Relaxed structures from a DFT study of Al on Si's site next to C on Si's site in SiO2 (P3221)

They can include metastable forms and reference structures, such as a clean host or a free molecule. Learned potentials proposed many of the starting structures, and made any amorphous part.

A periodic cell (AlCO96Si46, charge +1, net moment 2 μB), relaxed in r2SCAN:
144
Lattice="-12.2978 4.2601 0 -2.4596 -12.7802 0 7.3787 4.2601 10.8319" pbc="T T T"
Si -3.536 -6.188 0.021
Si -10.974 -1.993 0.021
Si -6.069 -1.993 0.001
Si -1.128 -1.949 0.043
O -4.67 -10.261 0.637
O -7.068 -6.078 0.627
O -9.505 -1.779 0.636
O -4.604 -1.751 0.631
O -7.1 2.532 0.643
O -11.94 -5.88 0.712
O -2.133 -5.942 0.739
O -11.975 2.56 0.693
O -4.604 -6.876 1.005
O -2.229 -10.986 1.14
O -4.653 1.735 1.121
O -9.531 -6.757 1.183
O -11.978 -2.474 1.195
O -7.052 -2.521 1.172
O -2.137 -2.459 1.194
O -9.535 1.741 1.166
Si -3.684 -10.773 1.805
Si -6.028 -6.589 1.752
Si -10.978 -6.501 1.85
Si -8.513 -2.281 1.809
Si -3.612 -2.245 1.807
Si -10.976 2.002 1.835
Si -6.095 2.004 1.793
Si -1.117 -6.499 1.878
O -6.527 -7.955 2.45
O -1.659 -7.906 2.449
O -4.098 -3.655 2.418
O 0.771 -3.646 2.449
O -6.612 0.623 2.447
O -11.522 -7.892 2.457
O -9.052 -3.661 2.45
O -1.76 0.639 2.455
O -5.899 -5.46 2.897
O -3.549 -9.653 2.962
O -8.459 -1.166 2.976
O 1.42 -1.176 3.03
O -3.595 -1.148 2.995
O -5.996 3.122 2.958
O -10.897 -5.432 3.06
O -1.062 -5.416 3.065
Si -7.519 -8.517 3.603
Si -2.599 -8.52 3.614
Si -5.032 -4.282 3.576
Si -9.975 -4.242 3.641
Si -7.527 -0.017 3.614
Si -2.673 0.01 3.632
Si -9.952 4.248 3.648
Si -0.136 -4.23 3.651
O -3.545 -7.374 4.232
O -8.444 -7.331 4.195
O -10.933 -3.09 4.242
O -5.992 -3.149 4.211
O -1.072 -3.077 4.269
O -8.467 1.116 4.27
O -3.619 1.144 4.285
O 1.398 1.118 4.298
O -1.677 -9.153 4.773
O -4.116 -4.875 4.767
O -9.04 -4.838 4.818
O 0.809 -4.832 4.817
O -6.59 -0.645 4.775
O -1.714 -0.584 4.786
O -8.987 3.633 4.799
O -4.199 3.642 4.827
Si -8.527 -6.256 5.402
Si -3.604 -6.261 5.407
Si 1.293 -6.244 5.418
Si -6.065 -2.041 5.389
Si -1.163 -1.954 5.427
Si -8.561 2.215 5.444
Si 1.304 2.255 5.443
Si -3.653 2.258 5.452
O -7.066 -6.04 6.044
O -2.14 -6.042 6.039
O -9.517 -1.79 6.029
O -4.623 -1.785 6.063
O 0.283 -1.681 6.081
O -2.187 2.497 6.07
O 2.755 2.519 6.094
O -7.126 2.36 6.178
O -7.07 -2.568 6.545
O -7.078 5.99 6.547
O -4.604 -6.768 6.569
O 0.313 -6.754 6.594
O -2.149 -2.474 6.596
O 2.7 -2.532 6.572
O -4.634 1.745 6.649
O 0.283 1.767 6.596
Si -6.063 -6.528 7.209
Si -1.16 -6.541 7.223
Si -8.536 -2.37 7.166
Si -3.611 -2.262 7.229
Si 1.26 -2.254 7.231
Si -1.177 2.006 7.236
Si 3.774 1.976 7.222
Si -6.059 2.04 7.316
O -9.021 -3.745 7.843
O 0.708 -3.638 7.842
O 3.241 0.582 7.839
O -1.677 -7.93 7.856
O -4.092 -3.668 7.86
O -1.702 0.622 7.877
O -4.117 4.872 7.869
O -6.44 0.636 8.19
O 3.666 -5.466 8.339
O -6.007 -5.406 8.368
O -1.132 -5.425 8.389
O 1.381 -1.176 8.432
O -3.57 -1.147 8.406
O -1.115 3.125 8.399
O 3.864 3.056 8.422
O -6.015 3.178 8.441
Si 2.317 -8.548 9.036
Si -0.207 -4.265 9.015
Si -5.084 -4.248 9.003
Si -2.623 -0.003 9.046
Si 2.306 0.003 9.021
Si -0.165 4.266 9.031
Si -5.035 4.308 9.067
C -7.083 0.542 9.312
O -6.003 -3.019 9.501
O 4.23 -2.9 9.518
O 1.378 -7.375 9.623
O -1.087 5.437 9.65
O -1.145 -3.125 9.664
O -3.575 1.133 9.696
O 1.383 1.154 9.659
O -5.958 5.459 9.703
O -4.206 -4.856 10.218
O 0.744 -4.875 10.171
O -1.674 -0.616 10.203
O 3.263 -0.597 10.192
O -6.741 -0.287 10.182
O 0.761 3.647 10.205
O -4.11 3.655 10.214
O 5.714 3.689 10.232
Si 1.264 -6.265 10.794
Si -1.161 -2.01 10.831
Al -6.073 -1.854 10.759
Si -1.178 6.54 10.83

A periodic cell (AlCO96Si46, net moment 1 μB), relaxed in r2SCAN:
144
Lattice="-12.2978 4.2601 0 -2.4596 -12.7802 0 7.3787 4.2601 10.8319" pbc="T T T"
Si -8.54 -6.281 0.027
Si -3.529 -6.205 0.015
Si -10.985 -2.019 0.02
Si -6.07 -1.991 0
Si -1.124 -1.949 0.038
O -7.039 -6.072 0.597
O -11.869 -5.907 0.631
O -9.517 -1.797 0.637
O -4.606 -1.749 0.631
O -7.105 2.545 0.636
O -4.666 -10.257 0.653
O -2.131 -5.941 0.74
O -11.976 2.554 0.695
O -4.593 -6.882 1.009
O -4.661 1.734 1.108
O -2.198 -10.941 1.205
O -11.988 -2.495 1.197
O -7.056 -2.513 1.17
O -2.137 -2.462 1.185
O -9.531 1.747 1.155
O -9.469 -6.755 1.254
Si -6.025 -6.588 1.74
Si -3.642 -10.754 1.81
Si -10.974 -6.484 1.809
Si -8.518 -2.285 1.81
Si -3.607 -2.24 1.804
Si -10.968 2.008 1.833
Si -6.099 2.01 1.781
Si -1.127 -6.517 1.882
O -11.512 -7.879 2.448
O -6.543 -7.942 2.444
O -4.092 -3.651 2.415
O -11.51 0.614 2.448
O -6.621 0.629 2.436
O -1.692 -7.907 2.458
O -9.039 -3.663 2.462
O -1.75 0.648 2.453
O -5.893 -5.457 2.885
O -3.632 -9.639 2.998
O -10.907 -5.424 3.044
O -8.466 -1.159 2.967
O 1.433 -1.174 3.029
O -3.588 -1.142 2.987
O -5.995 3.118 2.956
O -1.05 -5.42 3.058
Si -7.522 -8.517 3.599
Si -2.642 -8.535 3.615
Si -9.98 -4.259 3.635
Si -5.029 -4.281 3.569
Si -0.126 -4.234 3.642
Si -7.529 -0.014 3.605
Si -2.661 0.021 3.618
Si -9.938 4.263 3.632
O -3.55 -7.361 4.246
O -8.45 -7.347 4.213
O -10.92 -3.091 4.247
O -5.994 -3.146 4.191
O -1.064 -3.077 4.253
O -8.468 1.114 4.27
O -3.62 1.136 4.286
O 1.405 1.109 4.313
O -1.701 -9.159 4.772
O -4.119 -4.866 4.767
O -9.039 -4.845 4.817
O 0.813 -4.834 4.814
O -6.591 -0.649 4.763
O -1.717 -0.588 4.781
O -8.977 3.634 4.787
O -4.192 3.638 4.816
Si -8.531 -6.259 5.408
Si -3.605 -6.251 5.415
Si 1.297 -6.246 5.42
Si -6.066 -2.046 5.377
Si -1.173 -1.961 5.417
Si -8.565 2.219 5.439
Si -3.654 2.255 5.446
Si 1.294 2.255 5.44
O -7.069 -6.051 6.049
O -2.14 -6.025 6.045
O -9.52 -1.783 6.045
O -4.627 -1.794 6.052
O 0.27 -1.686 6.08
O -2.194 2.486 6.083
O 2.741 2.531 6.101
O -7.137 2.35 6.187
O -7.078 -2.584 6.52
O -4.602 -6.754 6.58
O 0.309 -6.752 6.591
O -2.159 -2.5 6.572
O 2.686 -2.529 6.56
O -4.642 1.746 6.639
O 0.279 1.764 6.6
O -7.088 5.998 6.554
Si -6.061 -6.519 7.222
Si -1.161 -6.534 7.223
Si -8.529 -2.379 7.168
Si -3.62 -2.293 7.221
Si 1.249 -2.253 7.227
Si -1.179 1.998 7.245
Si 3.763 1.986 7.224
Si -6.063 2.029 7.32
O -9.033 -3.756 7.828
O -4.096 -3.702 7.831
O 3.237 0.589 7.842
O -1.681 -7.926 7.85
O 0.7 -3.632 7.851
O -1.694 0.618 7.899
O -4.106 4.87 7.876
O -6.426 0.63 8.194
O 3.688 -5.468 8.333
O -6.023 -5.402 8.376
O -1.124 -5.429 8.399
O -3.555 -1.163 8.38
O 1.377 -1.17 8.421
O -1.117 3.128 8.4
O 3.851 3.063 8.428
O -6.015 3.18 8.433
Si 2.315 -8.543 9.035
Si -0.207 -4.266 9.031
Si -5.115 -4.21 8.997
Si 2.307 -0.002 9.022
Si -0.167 4.272 9.028
Si -2.628 -0.029 9.052
Si -5.03 4.301 9.066
C -7.062 0.521 9.326
O -6.035 -3.009 9.482
O 4.241 -2.916 9.522
O 1.385 -7.368 9.624
O -1.084 5.442 9.649
O -1.151 -3.139 9.688
O -3.58 1.114 9.692
O 1.386 1.147 9.667
O -5.952 5.451 9.705
O 0.757 -4.873 10.174
O -4.215 -4.844 10.2
O -1.679 -0.634 10.212
O 3.265 -0.614 10.183
O -6.719 -0.299 10.188
O -4.117 3.633 10.214
O 0.763 3.645 10.195
O 5.712 3.68 10.223
Si 1.286 -6.26 10.807
Al -6.051 -1.908 10.8
Si -1.184 6.563 10.815
